{"formula": "FeRh5", "sg": "C2/m", "xc": "r²SCAN with spin–orbit coupling", "m_orb(Fe) for M ∥ [0.15 0 1] [Bohr magnetons]": 0.069, "m_orb(Fe) for M ∥ [1 0 −0.45] [Bohr magnetons]": 0.057}